Simulation summary

the (100) tetragonal TaPd surface (P4/nmm) (film 4.9 angstroms in thickness) was studied in HSE, where its calculated bandgap energy equals 0.0 eV.
the (11-20) hexagonal Ti2PBi surface (P6_3/mmc) (film 3.6 angstroms in thickness) was studied in HSE, where its density of states within about 0.2 eV of the Fermi energy equals 0.414 states/eV per atom.